| compound | case | functional | remark | result |
|---|---|---|---|---|
| amorphous Si3N4 with 4.3×10¹⁴ cm⁻² NH2 and 4.3×10¹⁴ cm⁻² NH | reaction N-H* + PH2(tBu) → N-PH(tBu)* + H2 (PH2(tBu) = (tert-butyl)phosphine), 1.16 nm² supercell, gas pressure 10 Pa | transition-state theory on optB88-vdW//r²SCAN+rVV10 | r2SCAN+rVV10 missed its lab check on sticking probabilities; its edge-sharing tetrahedra may be unusually reactive; one patch of a glass that a learned potential made; the slab has a lower form; with estimated vibrations | log10 of the site-normalized net reaction rate in s⁻¹ at 150 °C, with competing channels neglected -20.3; log10 of the site-normalized net reaction rate in s⁻¹ at 250 °C, with competing channels neglected -16.7; log10 of the site-normalized net reaction rate in s⁻¹ at 350 °C, with competing channels neglected -14.2; log10 of the site-normalized net reaction rate in s⁻¹ at 450 °C, with competing channels neglected -12.4 |
| gas-phase reaction TeMe(SMe) → TeMe + SMe | - | ωB97M-V//PBE0-D3(BJ) | not checked against measurements; spin-orbit coupling is treated only roughly | BDE_298 203.3 kJ/mol; ΔrG (298 K, 1 bar) 161 kJ/mol; ΔrG (500 K, 1 bar) 130 kJ/mol; ΔrG (700 K, 1 bar) 100 kJ/mol |